DFT results

Ge substituting for Si in 3R-CaSi2 [R-3m] (under -1.2% of biaxial strain in the (0001) plane, 1 in 32) was studied in DFT-r2SCAN, where its energy of substitution equals -0.11 eV.
Within RPBE, a Si-for-Al substitution (Si_Al) (site 3 of 5) in Al5 In1 N6 [P3m1, No. 156] (substitution level 1/20) (remark: doubtful: it includes the strain energy of another functional's geometry) is found to have an energy of substitution of 2.07 eV.